First-principles data

Calculations on a surface Hf atom (bonded to 6 O, and to F of the adsorbate; 1.1 Å below the adsorbate-free surface's top heavy atom) beside intact adsorbed MoF6 on hydroxylated monoclinic HfO2(001), with 7.6 bridging OH per nm² (coverage 0.95 per nm²) with HSE06 ΔSCF on r2SCAN+rVV10 geometries (remark: its lab check passed, but had no case like this; its calibration, in a metal, may not carry over; at best metastable, as a reacted form is lower; less sure for a transition metal in a compound) yield a Hf 4f7/2 BE (vs. E_vac of the adsorbate-free surface, one-point calibration to experiment) of 21.89 eV.